{"compound": "CdOHCl", "space_group": "P63mc, No. 186", "method": "r²SCAN+D4", "net spin moment [μB per atom]": 0.0}